Simulation summary

LDA on r2SCAN+rVV10 geometries predicts that a free-standing (101) film of 8 cation layers cut from polar orthorhombic (Pca21) ZrO2 (polar axis c, with 1 H2O taken up on each face per 37 Å² cell) (remark: not checked against measurements) has an energy of the crystal that it was cut from relative to the bulk monoclinic (P21/c) phase of 40.1 meV per cation. one-shot HSE06 on r2SCAN+rVV10 orbitals and geometries predicts that a polar o-phase (Pca21) HfO2 (101) film with 16 layers of metal ions and vacuum on both sides (polar axis along c, clean surfaces, labeled by the as-cut polarization) (remark: not checked against measurements) has an energy of the crystal that it was cut from relative to the bulk monoclinic (P21/c) phase of 71.9 meV per cation.